First-principles data

MnRh2Ga (Fm-3m), -1.5% uniaxial strain along [001]; r2SCAN (remark: without LO-TO splitting); ω_max(Γ) 248 cm-1
La2NiP2 (I4/mmm), +3% biaxial strain in the (100) plane; CHGNet 0.3.0 (machine-learned potential) (remark: without LO-TO splitting); ω_max(Γ) 320 cm-1
NbCrN (P4/nmm, tetragonal), +1% axial strain in the [001] direction; r2SCAN (remark: without LO-TO splitting); ω_max(Γ) 569 cm-1
CsSrAlI6 (P312, trigonal); PET-OMAD-S (machine-learned potential) (remark: without LO-TO splitting); ω_max(Γ) 246 cm-1
Ga4BP4Sb (R3m); r2SCAN (remark: without LO-TO splitting); ω_max(Γ) 563 cm-1
LaAlSn2 (P-3m1, trigonal); PET-MAD-S 1.6 (machine-learned potential) (remark: without LO-TO splitting); ω_max(Γ) 253 cm-1
Ir2CuAl (Fm-3m, cubic); HISS (remark: without LO-TO splitting); ω_max(Γ) 332 cm-1
NaTe (P6_3/mmc, hexagonal); PBEsol (remark: without LO-TO splitting); ω_max(Γ) 167 cm-1